Calculated properties

Calculations on intermetallic Y2Pt5Cu5 (space group Pmmm) with r2SCAN+rVV10 yield a N(E) within ~0.4 eV of EF of 0.365 states/eV per atom.

With r²SCAN, we obtain for a neutral Ge vacancy in barium magnesium silver germanide (BaMg2AgGe) (space group I4mm) (25-atom cell) a N(E) within ~0.4 eV of EF of 0.446 states/eV per atom.

With HSE06, we obtain for substitutional Ti on the W site (next to 4 Mo and 4 W) in intermetallic NbW2Mo (space group F-43m) (1 in 16) a N(E) within ~0.4 eV of EF of 0.439 states/eV per atom.

Calculations on lanthanum zinc nitride (La2ZnN2) (space group I4/mmm) with LDA yield a N(E) within ~0.4 eV of EF of 0.316 states/eV per atom.

With HSE03, we obtain for Nb substituting for Al in Ti3AlC (space group Pm-3m) (14.3% Nb) a N(E) within ~0.4 eV of EF of 0.471 states/eV per atom.

With r²SCAN, we obtain for intermetallic MgZr9In2 (space group P4/mmm) a N(E) within ~0.4 eV of EF of 0.904 states/eV per atom.

Calculations on a neutral Al vacancy in ZnGa8Al2 (space group P4/mmm) (33-atom cell) with HSE06 yield a N(E) within ~0.4 eV of EF of 0.341 states/eV per atom.

With r²SCAN, we obtain for O substituting for N (next to 1 Ti and 3 W) in TiWN2 (space group P3m1) (6.25% O) a N(E) within ~0.4 eV of EF of 0.475 states/eV per atom.